Simulation summary

## amorphous InGaZnO4 of low density (4.75 g/cm³), O atom (bonded to 1 In, 1 Ga and 2 Zn; 2.62 Å from the defect) at an O vacancy holding one H (charge -1; as H on metal; the missing O was bonded to 1 In, 1 Ga and 1 Zn; nearest metals In at 1.7 Å, Zn at 1.8 Å, Ga at 2.3 Å, In at 3.7 Å and In at 4.2 Å)
HSE06 on r2SCAN geometries results
remark: such values missed their lab check; a learned potential made the glass; metals trap two of the electrons, and in HSE06 such forms are almost never as stable as charge +1
¹⁷O quadrupole coupling constant (C_Q): -1.80 MHz